Calculated properties

Q: What does r2SCAN give for SrRh₂P₂ (No. 154)?
A: The band gap pressure coefficient is 11.8 meV/GPa, the theoretical V(dE_g/dV) is -1.45 eV, the theoretical change in the smallest direct energy gap per unit volumetric strain is -1.38 eV and the bulk modulus −V(∂P/∂V) is 124 GPa.